r2SCAN+rVV10 predicts that a surface W atom (bonded to 10 W, and to W of the adsorbate; level with the adsorbate-free surface's top heavy atom; one of 2 alike) beside reacted WOCl4 (split into ClOW (on W) and 3 × Cl (on W)) on adsorbate-free W (110) facet (at a coverage of 0.88/nm²) (remark: other products may be lower) has a smallest bond length d(W–W) of 2.68 Å, an upper end of the W–W bond-length range of 3.20 Å and a W–W bond distance to the adsorbed species of 2.54 Å.